a bilayer of GaSe-type GaInSe2 (Se-Ga-In-Se from the bottom) in AbbA CaaC stacking, sites lettered from the bottom, anions in capitals / rev-vdW-DF2 (remark: not checked against measurements; sensitive to the choice of valence shells) / ΔE_stack w.r.t. AbbA BccB: 4.41 meV per unit cell / interlayer distance between facing atomic planes: 3.122 Å